## In₈As₂PSb₅ (Cm, No. 8)
HSE06 results
remark: doubtful: it includes the strain energy of another functional's geometry
energy of mixing from In8P3Sb5 and In8As3Sb5 in the Cm structure: 0.510 meV/atom

## In₈AsP₂Sb₅ (Cm, No. 8)
HSEsol results
remark: doubtful: it includes the strain energy of another functional's geometry
energy of mixing from In8P3Sb5 and In8As3Sb5 in the Cm structure: 0.209 meV/atom